Calculated properties

r2SCAN on HSE06 geometries run on 4H-SiC, Be–S complex (Be_Si–S_C), 4H polytype, charge +1, spin 1/2, on the hexagonal site of Si and the quasi-cubic site of C, about C1 symmetry, nucleus: C with 4 Si at 1.88 to 1.89 Å, 2.98 Å from the atom with the most spin finished: net spin on the atom (in its Voronoi cell) = 0.050 electrons
HSE06 hybrid DFT run on monoclinic ZrO2 (P21/c), F on O's site next to Hf on Zr's site, charge 0, spin 1/2, on the O site with 3 Zr at a mean 2.09 Å, about C1 symmetry, nucleus: Zr with 7 O at 2.07 to 2.26 Å, 3.39 Å from the atom with the most spin finished: net spin on the atom (in its Voronoi cell) = 0.034 electrons, net s spin on the atom (in its PAW sphere) = 0.004 electrons, net d spin on the atom (in its PAW sphere) = 0.026 electrons
PBEsol on HSE06 geometries run on zinc-blende InP (F-43m), Ga on P's site, charge 0, spin 1, about C3v symmetry, nucleus: Ga with 4 In at 2.54 to 2.69 Å, part of the defect and with the most spin (remark: the ground state is unsure) finished: net spin on the atom (in its Voronoi cell) = 0.524 electrons
HSE06 hybrid DFT run on monoclinic HfO2 (P21/c), In on Hf's site next to N on O's site, charge +3, spin 1/2, on the O site with 3 Hf at a mean 2.08 Å, about C1 symmetry, nucleus: Hf with 7 O at 2.03 to 2.31 Å, 3.1 Å from the atom with the most spin finished: net spin on the atom (in its Voronoi cell) = 0.009 electrons, net s spin on the atom (in its PAW sphere) = 0.001 electrons, net p spin on the atom (in its PAW sphere) = 0.001 electrons, net d spin on the atom (in its PAW sphere) = 0.006 electrons
DD-PBE0 on HSE06 geometries run on ordered Hf0.5Zr0.5O2 (Pc, #7), Cr atom occupying a Hf lattice site (Cr_Hf), polar orthorhombic phase, Hf and Zr in alternate (001) planes, charge -1, spin 3/2, about C1 symmetry, nucleus: Hf with 7 O at 2.04 to 2.26 Å, 3.43 Å from the atom with the most spin finished: net spin on the atom (in its Voronoi cell) = 0.001 electrons
PBEsol on HSE06 geometries run on hexagonal La2O3, N–N complex (N_O–N_O), charge +3, spin 1/2, on the O site with 4 La at a mean 2.39 Å and the O site with 4 La at a mean 2.39 Å, about Ci symmetry, nucleus: La with 6 O at 2.34 to 2.71 Å and 1 N at 2.98 Å, 2.98 Å from the atom with the most spin, mean of 2 alike finished: net spin on the atom (in its Voronoi cell) = 0.002 electrons
DD-PBE0 on HSE06 geometries run on zinc-blende GaAs (F-43m, #216), C–vacancy complex (C_As–Va_As), charge +1, spin 1/2, about Cs symmetry, nucleus: Ga with 4 As at 2.45 to 2.47 Å, 3.99 Å from the atom with the most spin (remark: this charge is never the stable one) finished: net spin on the atom (in its Voronoi cell) = 0.015 electrons
PBEsol on HSE06 geometries run on diamond cubic Si, In–S complex (In_Si–S_Si), charge 0, spin 1/2, about C3v symmetry, nucleus: Si with 4 Si at 2.36 Å, 4.49 Å from the atom with the most spin, mean of 3 alike (remark: probably depends on the cell's size) finished: net spin on the atom (in its Voronoi cell) = 0.002 electrons
r2SCAN on HSE06 geometries run on sapphire (Al2O3), Mg–Cu complex (Mg_Al–Cu_i), charge +1, spin 1/2, about C1 symmetry, nucleus: O with 3 Al at 1.87 to 2.08 Å, 1 Cu at 1.94 Å and 1 Mg at 2.08 Å, 1.94 Å from the atom with the most spin finished: net spin on the atom (in its Voronoi cell) = 0.097 electrons
r2SCAN on HSE06 geometries run on cubic diamond (C), Al–B complex (Al_C–B_C), charge +1, spin 1/2, about Cs symmetry, nucleus: Al with 3 C at 1.80 to 1.84 Å and 1 B at 1.92 Å, part of the defect, 1.84 Å from the atom with the most spin (remark: probably depends on the cell's size) finished: net spin on the atom (in its Voronoi cell) = 0.037 electrons